α-cristobalite SiO2(101) with 4.9 single silanols per nm², band of the bend of OH bonded to Si (mixed with the motion of the slab's own bonds; one mode per cell) at the reacting site before the step O-MoCl4* + H2O → O-MoCl3(OH)* + HCl (earlier: MoCl5 binds at O-H and loses Cl as HCl), 1.6 nm² cell; rev-vdW-DF2 (remark: not checked against measurements); infrared intensity per cell for polarization perpendicular to the surface 4.4 km/mol
Nb–Ta pair (neutral atoms, isolated), Nb → Ta (at rest), vs. E_lab, classical scattering on the repulsive part of V(r), lowest state found; scalar-relativistic r2SCAN (remark: not checked against measurements); nuclear stopping cross-section Sn(E) at E = 151 eV 316 eV Å²; nuclear stopping cross-section Sn(E) at E = 454 eV 643 eV Å²; nuclear stopping cross-section Sn(E) at E = 1513 eV 1270 eV Å²; nuclear stopping cross-section Sn(E) at E = 4540 eV 2130 eV Å²
entrance-channel complex of the gas-phase RhCl3 + Si2H6 → Rh(SiH3)Cl2 + SiH3Cl silylation, 2S+1 = 1; ωB97X-D3(BJ); scissile Rh–Cl bond distance 2.23 angstrom; Mayer bond order of the reaction's scissile Rh–Cl bond 1.00; Si–Si distance (breaking bond) 2.29 angstrom; breaking Si–Si bond order from Mayer analysis 0.91; distance between the Rh and Si atoms that become bonded in the reaction 2.66 angstrom; Mayer bond order of the Rh–Si bond formed in the reaction 0.33
3C-CSi (F-43m), vacancy–H defect pair (V_Si–H_i), 3C polytype, charge 0, spin 3/2, about C3v symmetry, nucleus: Si with 4 C at 1.88 to 1.89 Å, 4.61 Å from the atom with the most spin, mean of 3 alike; DD-PBE0 on HSE06 geometries (remark: a state with opposed spins is lower; not HSE06's ground state); atomic spin population (Voronoi partitioning) 0.007 electrons
reaction Co(CH3CH(CH3)NCHCHNC(CH3)CH3)* → Co* + CH3CH(CH3)NCHCHNC(CH3)CH3* on Al/Co-terminated CoAl(110); rev-vdW-DF2 (remark: this method puts whole depositions too far uphill; the program warned about an electronic state); reaction energy for separately adsorbed reactants and products -0.30 eV
polar orthorhombic (Pca21) ZrO2 with Al on 12.5% of the cation sites, Si on 6.25% of the cation sites and compensating vacancies on 3.12% of the O sites, stress-free, one quasi-random Zr26Al4Si2O62 cell, single domain, axis 1 the long one and 3 along the polarization as counted from fluorite; DFT (r2SCAN) (remark: not checked against measurements; the polar phase is strongly distorted; uncertain, as one strain is very soft); piezoelectric strain constant d33 -2.2 pm/V; piezoelectric strain constant d31 -0.4 pm/V; piezoelectric strain constant d32 -4.2 pm/V; piezoelectric strain constant d15 -31.8 pm/V; piezoelectric strain constant d24 19.2 pm/V
pre-reactive complex of the abstraction In(CH3)3 + H → In(CH2)(CH3)2 + H2 in the gas phase, spin doublet; ωB97X-D3(BJ); scissile C–H bond distance 1.09 angstrom; Mayer bond order of the reaction's scissile C–H bond 0.96; hydrogen–hydrogen distance for the bond formed by the reaction 3.29 angstrom; MBO(H–H) for the bond made in the reaction 0.00
first transition state in the aqueous cleavage of the Al-N bond of [Al(OH)3-NH2]⁻ (a cluster model of AlN in an alkali) by HCl, 3 further explicit waters, etchant at 1 mol/L, its parts already together, a path on which the metal first binds the new group; at this point: Al-Cl forms; B3LYP-D4/C-PCM; Al–N_LG distance (LG: leaving group) 1.953 angstrom; modulus of the imaginary frequency ωi 32 cm⁻¹; interatomic distance r(Al-Cl) for the developing bond 3.347 angstrom; angle between the forming bond and the leaving-group bond 164 degrees
diamond cubic Si (Fd-3m), interstitial Ga (Ga_i), in the lowest-lying minimum on its diffusion path; DFT (PBEsol) (remark: the same calculation in r2SCAN missed its lab check); principal value of the isotropic elastic dipole tensor, P, for q = +1 and EF = E_VBM (positive = expansive) 8.1 eV
hydroxylated wurtzite ZnO(0001) surface with 5.6 OH per nm² in bridge sites, surface Zn atom (bonded to 4 O; 1.3 Å below the adsorbate-free surface's top heavy atom; one of 2 alike) beside intact adsorbed acetic acid, adsorption density 0.92 nm⁻²; HSE06 ΔSCF on r2SCAN+rVV10 geometries (remark: the slab has an unscreened polarization field; the slab's own field lowers the top's lines by roughly 0.2 eV against the substrate's; at best metastable, as a reacted form is lower; a bond of the surface opens); ΔBE(Zn 2p3/2) vs. the substrate peak 0.48 eV
one Li atom on defect-free freestanding single-layer 1T-SnS2; rev-vdW-DF2 on r2SCAN+rVV10 geometries (remark: not checked against measurements); barrier to cross the sheet from its landing position 2.71 eV
amorphous HfO2 with 6.7 OH/nm², (cyclopentadienyl)trimethoxohafnium adsorbed on a full inhibitor layer of bis(dimethylamino)dimethylsilane (bound by SiMe2(NMe2)2 + H* → SiC4H12N* + C2H7N; 1.7 per nm²), less one molecule per cell,, surface cell area 1.19 nm², p = 10 Pa; transition-state theory on rev-vdW-DF2//r2SCAN+rVV10 (remark: not checked against measurements; one patch of a glass that a learned potential made; with estimated vibrations); log10 θ_mol,eq (fractional, non-reactive) at 250 °C -5.6
cleavage of one Al–F bond in adsorbed Al(N(CH3)2)F2 to give adsorbed Al(N(CH3)2)F and F on Al-terminated RuAl(100); rev-vdW-DF2 (remark: this method missed its lab check); ETS − EIS, with the adsorbed reactant as initial state 1.07 eV; TS energy vs. gas-phase reactant -1.89 eV
aqueous species LaCl2(H2O)7⁺, capped square antiprismatic, singlet; ωB97M-V/SMD//B3LYP-D4 with no outer waters; lowest Wiberg index of any lanthanum–chlorine bond 0.39; WBI_max(La–Cl) 0.48; smallest La–O(water) Wiberg bond index (WBI) 0.23; largest Wiberg index between lanthanum and any aqua ligand 0.25
Si0.5Ge0.5(100)-(2×1):H surface (one H per dimer atom), reaction Si-H* + AlMe3 → Si-AlMe2* + CH4 (ligand exchange on a hydrogen-ended surface), 1.22 nm² simulation cell; r2SCAN+rVV10 (remark: not checked against measurements; one random arrangement of the alloy); Ea from the adsorbed state 0.91 eV; saddle-point energy relative to the separated reactants 0.40 eV; reverse activation energy from the adsorbed products 1.31 eV; overall activation energy, largest rise from any state to a later one, with desorption included 0.91 eV
gas-phase dissociative electron attachment e⁻ + Al(acac) → Al + acac⁻, acac: acetylacetonato; ωB97M-V//ωB97X-D3(BJ) (remark: not checked against measurements); reaction threshold energy from thermochemistry at 0 K 2.50 eV